DFT results

rhombohedral PdSnTi₆ [R3̄, #148]
functional: r2SCAN
near-Fermi-level density of states (DOS, window half-width ≈ 0.4 eV): 1.128 states/eV per atom

tetragonal CoFe₈MnPd₂ [I4mm, #107]
functional: r2SCAN
near-Fermi-level density of states (DOS, window half-width ≈ 0.4 eV): 0.600 states/eV per atom
spin polarization near the Fermi level: -56.52 %
maximum site-projected spin moment: 3.874 Bohr magnetons

monoclinic Al₂CoCu₆Ru₃ [Cm, #8]
functional: PBEsol
near-Fermi-level density of states (DOS, window half-width ≈ 0.4 eV): 0.701 states/eV per atom
spin polarization near the Fermi level: -21.18 %
maximum site-projected spin moment: 1.581 Bohr magnetons

Mn5Fe2Ni7 [P4/mmm]
functional: r2SCAN
near-Fermi-level density of states (DOS, window half-width ≈ 0.4 eV): 0.685 states/eV per atom
spin polarization near the Fermi level: -56.15 %
maximum site-projected spin moment: 3.874 Bohr magnetons